SevenNet-l3i5 (machine-learned potential) gives CdO8V4Zn [F-43m] a lowest zone-center optical phonon frequency (negative if imaginary) of -106.7 cm^-1.
DFT (PBEsol) gives ScAl3N4 [P3m1] a lowest zone-center optical phonon frequency (negative if imaginary) of 119.6 cm^-1, a mean electronic dielectric constant ε∞ of 5.326, an orientationally averaged refractive index in the long-wavelength limit of 2.308 and a birefringence (ne − no) of -0.005.